Compound & Space group & Case & Method & Remark & Surface energy [J/m2] \\
\hline
Mg5In6Al & Immm & (001) surface, 13.6 Å film & BEEF-vdW & doubtful: it includes the strain energy of another functional's geometry & 0.53 \\
C1 N2 Nb1 Ti2(110) surface & I4mm & t$_{film}$ = 10.7 Å & DFT-HSE06 & doubtful: it includes the strain energy of another functional's geometry & 1.48 \\
FeIr2 & P-3m1 & (11-20) surface, 6.7 Å film & vdW-DF-cx & doubtful: it includes the strain energy of another functional's geometry & 3.55 \\
Ag1 Au4 Sn1(100) surface & C2/m & t$_{film}$ = 9.6 Å & SevenNet-0 (machine-learned potential) & - & 0.45 \\
Nb8Au & I4/mmm & (100) surface, 9.7 Å film & DFT-PBEsol & - & 3.04 \\
Ga1 O3 Si1(11-20) surface & P-31m & t$_{film}$ = 9.4 Å & LAK & doubtful: it includes the strain energy of another functional's geometry & 1.24 \\
tellurium(IV) oxide(010) surface & Ima2 & t$_{film}$ = 13.1 Å & LAK & doubtful: it includes the strain energy of another functional's geometry & 0.42 \\
Br6 K2 V1(001) surface & C2/m & t$_{film}$ = 5.9 Å & PET-OMat-S (machine-learned potential) & - & 0.03 \\
Mo5 W4 Zr1(110) surface & P4/mmm & t$_{film}$ = 6.7 Å & vdW-DF3-opt2 & doubtful: it includes the strain energy of another functional's geometry & 3.18 \\
Al3 Pd1 Rh2 Zr3(10-10) surface & P-62m & t$_{film}$ = 12.3 Å & rev-vdW-DF2 & doubtful: it includes the strain energy of another functional's geometry & 2.24 \\
In1 Sb1 Te2(10-10) surface & R-3m & t$_{film}$ = 3.8 Å & HISS & doubtful: it includes the strain energy of another functional's geometry & 0.29 \\
MnAl5 & P-62m & (10-10) surface, 12.1 Å film & DFT-PBEsol & - & 1.45 \\
Al1 B1 Ta1(001) surface & Cmcm & t$_{film}$ = 6.2 Å & DFT-PBEsol & - & 2.70 \\
L12 zirconium trialuminide(111) surface & - & t$_{film}$ = 11.8 Å & EAM (force field) & - & 0.99 \\
Zr2Ni2In & Cmmm & (110) surface, 3.8 Å film & DFT (LDA) & doubtful: it includes the strain energy of another functional's geometry & 2.10 \\
Ag1 O4 V1 Zn1(100) surface & I-4 & t$_{film}$ = 5.1 Å & HISS & doubtful: it includes the strain energy of another functional's geometry & 0.46 \\
F6 K2 Na1 Zn1(110) surface & Fm-3m & t$_{film}$ = 5.9 Å & PET-MAD-S 1.6 (machine-learned potential) & - & 0.53 \\
SrPdSi3 & I4mm & (100) surface, 4.3 Å film & HSEsol & doubtful: it includes the strain energy of another functional's geometry & 1.08 \\
Rh1 Ti1(010) surface & Cmcm & t$_{film}$ = 9.3 Å & MACE-MPA-0 (machine-learned potential) & - & 1.59 \\
Fe7 Mn1(100) surface & I4/mmm & t$_{film}$ = 9.9 Å & MACE-MPA-0 (machine-learned potential) & - & 2.48 \\
Au4 Cu1 Ga1(010) surface & Cmmm & t$_{film}$ = 21.7 Å & DFT-r2SCAN & - & 0.81 \\
C3 Mo2 Ta2(010) surface & C2/m & t$_{film}$ = 6.2 Å & DFT-PBEsol & - & 3.59 \\
CaCuBi & P-62m & (10-10) surface, 12.4 Å film & r²SCAN+D3(BJ)-ATM & - & 0.86 \\
Al1 Cr1 Fe1 W1(110) surface & F-43m & t$_{film}$ = 4.1 Å & HSEsol & doubtful: it includes the strain energy of another functional's geometry & 1.99 \\
Ag3 Al1(11-20) surface & P-6m2 & t$_{film}$ = 4.3 Å & DFT-r2SCAN & - & 1.16 \\
Nb1 Ti1(001) surface & P4/nmm & t$_{film}$ = 6.4 Å & DFT-PBEsol & - & 1.70 \\
Al5 Ni1(10-10) surface & P-3m1 & t$_{film}$ = 4.9 Å & DFT (LDA) & doubtful: it includes the strain energy of another functional's geometry & 1.18 \\
rock-salt tin monotelluride(11-20) surface & Fm-3m & t$_{film}$ = 17.8 Å & DFT-PBEsol & - & 0.35 \\
Al3 Nb2 Ru1(10-10) surface & P6$_3$/mmc & t$_{film}$ = 13.4 Å & r²SCAN+SOC & doubtful: it includes the strain energy of another functional's geometry & 1.90 \\
Ge3 Ru1 Sr1(100) surface & I4mm & t$_{film}$ = 11.1 Å & DFT-r2SCAN & - & 0.94 \\
Al1 Zn4(0001) surface & R-3m & t$_{film}$ = 10.9 Å & DFT (LDA) & doubtful: it includes the strain energy of another functional's geometry & 0.92 \\
Hf1 Ru1 Si1(100) surface & Pnma & t$_{film}$ = 9.5 Å & DFT-PBEsol & - & 2.87 \\